Intact adsorbed MeSO3H on clean Co(0001) (adsorbed at an areal density of 1.19/nm²) was studied in r2SCAN on r2SCAN+rVV10 geometries (remark: at best metastable, as a reacted form is lower), where its work function after adsorption equals 5.29 eV.